DFT results

Sc$_{3}$RhPtGa$_{3}$Ge [P$\bar{6}$]
functional: r2SCAN
Sc 3d orbital occupancy per atom: 1.8
barycentre of the filled part of the Sc 3d band referenced to the Fermi energy: -2.26 eV
Rh 4d orbital occupancy per atom: 8.4
barycentre of the filled part of the Rh 4d band referenced to the Fermi energy: -2.68 eV
Pt 5d orbital occupancy per atom: 8.9
barycentre of the filled part of the Pt 5d band referenced to the Fermi energy: -3.97 eV

CsTlMoBr$_{6}$ [P$\bar{3}$1c]
functional: r²SCAN+U+rVV10
V$_{zz}$ at the Mo nucleus: -0.18 ×10²¹ V/m²
Mo quadrupolar asymmetry parameter η$_{Q}$: 0.00
Mo quadrupolar coupling magnitude: 0.096 MHz
highest pure quadrupole resonance frequency of molybdenum: 0.029 MHz
V$_{zz}$ at the Br nucleus: -22.7 ×10²¹ V/m²
Br quadrupolar asymmetry parameter η$_{Q}$: 0.67

La$_{2}$Rh$_{5}$Ge$_{4}$ [Fmmm]
functional: r2SCAN
abs. cross section per particle volume (small sphere in water, 400–700 nm): 18 μm²/μm³
abs. cross section per particle volume (small sphere in water, 700–1350 nm): 5.9 μm²/μm³

C$_{2}$H$_{8}$BiGeNS$_{4}$ [P2$_{1}$]
functional: r²SCAN+rVV10
hole density-of-states effective mass: 7.2 m0
hole effective density of states (Nv) at 300 K: 4.8e+20 cm⁻³
energy separation between the two highest valence bands: 0.02 eV